1. amorphous SiO₂ surface bearing 4.1 OH groups per nm², inhibitor layer of 1,3-diisopropylimidazol-2-ylidene (bound by IiPr + H* → C9H17N2*), lateral cell area: 1.45 nm²: rev-vdW-DF2//r2SCAN+rVV10 (remark: r2SCAN+rVV10 missed its lab check on layers' densities and losses; one more molecule would fit; one patch of a glass that a learned potential made; the slab has a lower form) saturation coverage, until sites run out or further molecules gain over 0.6 eV less than the first 0.7 molecules per nm²
2. amorphous Al₂O₃ surface bearing 7.2 OH groups per nm², inhibitor layer of (3-aminopropyl)triethoxysilane (bound by APTES + OH* → SiC9H22NO3* + H2O), lateral cell area: 1.11 nm²: optB88-vdW//r2SCAN+rVV10 (remark: r2SCAN+rVV10 missed its lab check on layers' densities and losses; another form of the layer is likelier; one patch of a glass that a learned potential made; some protons have moved; the full layer is unfavourable at 200 °C and 100 Pa; the slab has a lower form) saturation coverage, until sites run out or further molecules gain over 0.8 eV less than the first 2.7 molecules per nm²